First-principles data

Formula	Symmetry	Case	Functional	Remark	Formation energy [eV]
Au-Cu-In compound Au9CuIn2	P4/mmm, tetragonal	neutral Au_i, supercell size: 24 atoms, reference: pure elements	r²SCAN	-	2.08
Y4ScP5	I4/m	neutral Y interstitial, 30-atom cell, from the pure elements	PET-OMat-S (machine-learned potential)	-	2.44
Pb4Sn3S7 (lead tin sulfide)	Imm2, orthorhombic	neutral Sn_S (site 3 of 7), supercell size: 28 atoms, reference: pure elements	vdW-DF-cx	doubtful: it includes the strain energy of another functional's geometry	2.94
Sc-Cu-Al compound ScCu4Al	F-43m, cubic	neutral N_i, supercell size: 24 atoms, reference: pure elements	MS-PBEl	doubtful: it includes the strain energy of another functional's geometry	0.84
FrHO	Cmc21, orthorhombic	neutral Fr_i, supercell size: 36 atoms, reference: pure elements	MS1	doubtful: it includes the strain energy of another functional's geometry	5.97
W3VS7Te	P3m1	neutral Te-on-S antisite (site 2 of 7), 36-atom cell, from the pure elements	r2SCAN+D3(BJ)	-	1.49
V3SnO8 (vanadium tin oxide)	P2, monoclinic	neutral Vac_V (site 2 of 3), supercell size: 24 atoms, reference: pure elements	HSE	doubtful: it includes the strain energy of another functional's geometry	7.74
Lu5Sn3O	Fmmm	neutral Lu vacancy (site 1 of 3), 36-atom cell, from the pure elements	HSE	doubtful: it includes the strain energy of another functional's geometry	1.78
La5CoSn	P4/mmm	neutral Sn-on-Co antisite, 28-atom cell, from the pure elements	HSE	doubtful: it includes the strain energy of another functional's geometry	-2.01
HgZn3S4	R3m	neutral Zn-on-Hg antisite (site 1 of 2), 48-atom cell, from the pure elements	vdW-DF3-opt2	doubtful: it includes the strain energy of another functional's geometry	-1.63
VS2N3Br2	P-1, triclinic	neutral Vac_Br (1-fold site), supercell size: 32 atoms, reference: pure elements	HSE06+D3(BJ)	doubtful: it includes the strain energy of another functional's geometry	1.21
YAlGe2O7	C2, monoclinic	neutral Ge_i, supercell size: 33 atoms, reference: pure elements	GGA-PBEsol	-	3.64
RbZn4P3 (rubidium zinc phosphide)	R-3m, rhombohedral	neutral V_Zn (4-fold site), supercell size: 32 atoms, reference: pure elements	MACE-MPA-0 (machine-learned potential)	-	0.92
Ba2SrV2O8	R-3m	neutral O vacancy (2-fold site), 26-atom cell, from the pure elements	HSE	doubtful: the cell's symmetry or starting geometry may have kept it from a lower structure	4.95
InCu3O2 (indium copper oxide)	Ibam, orthorhombic	neutral Cu_In, supercell size: 36 atoms, reference: pure elements	HSE	doubtful: it includes the strain energy of another functional's geometry	0.35
HfZr2S4Se2	P-3m1, trigonal	neutral S_Se, supercell size: 36 atoms, reference: pure elements	HSE06+D3(BJ)	doubtful: it includes the strain energy of another functional's geometry	-0.43
ordered Mg0.25Cd0.75Se0.5Te0.5	P3m1, trigonal	neutral V_Te (site 3 of 4), supercell size: 48 atoms, reference: pure elements	optPBE-vdW	doubtful: it includes the strain energy of another functional's geometry	3.09
ordered Sn0.1875Si0.8125	Cm, monoclinic	neutral V_Si (site 13 of 13), tin-rich, 48 atoms/cell	HSE	doubtful: it includes the strain energy of another functional's geometry	4.12
PtPd3Ni4Si8 (platinum palladium nickel silicide)	Pm, monoclinic	neutral V_Si (site 5 of 6), supercell size: 32 atoms, reference: pure elements	HSE	doubtful: it includes the strain energy of another functional's geometry	1.31
Mg6In8Ga	R-3	neutral In interstitial, 30-atom cell, from the pure elements	PET-OMat-S (machine-learned potential)	-	0.29
Sn4Ge3Si5	Pm, monoclinic	neutral Si_i, supercell size: 24 atoms, reference: pure elements	r2SCAN+SOC	-	3.17
GeAl2O4	Ama2, orthorhombic	neutral Al_Ge, supercell size: 42 atoms, reference: pure elements	r²SCAN	-	-1.48
Cu2HgO4 (copper mercury oxide)	I41/amd, tetragonal	neutral V_Hg, supercell size: 28 atoms, reference: pure elements	r2SCAN+D4	-	3.51
TiTa2Nb5	I4/mmm	neutral Nb vacancy (next to 8 Nb), 32-atom cell, from the pure elements	PET-MAD-S 1.6 (machine-learned potential)	-	2.76
Zr4ZnC2Bi	P-6m2, hexagonal	neutral V_C, supercell size: 32 atoms, reference: pure elements	r2SCAN+D3(BJ)-ATM	doubtful: it includes the strain energy of another functional's geometry	3.03
Hf2GaN (hafnium gallium nitride)	R3m, rhombohedral	neutral Ga_Hf (site 1 of 2), supercell size: 28 atoms, reference: pure elements	HSE	doubtful: it includes the strain energy of another functional's geometry	2.95
In3N2P	P1	neutral N interstitial, 24-atom cell, from the pure elements	HSE	-	2.43
Mo-Pt compound MoPt3	P4/mmm, tetragonal	neutral V_Pt (next to 12 Pt), molybdenum-rich, 36 atoms/cell	r2SCAN+SOC	doubtful: it includes the strain energy of another functional's geometry	0.99
Li3As (lithium arsenide)	P63/mmc, hexagonal	neutral V_As, arsenic-rich, 24 atoms/cell	MACE-MPA-0 (machine-learned potential)	-	3.51
LaZrNO2	Pnma	neutral N interstitial, 40-atom cell, from the pure elements	r2SCAN+D3(BJ)	-	1.30
Ca-Mg-Cu compound CaMg2Cu2	I4/mmm, tetragonal	neutral Ca_Mg, supercell size: 25 atoms, reference: pure elements	GGA-PBEsol	-	0.42
RhSi2 (rhodium silicide)	Cmce, orthorhombic	neutral V_Rh, silicon-rich, 48 atoms/cell	MACE-MPA-0 (machine-learned potential)	-	1.07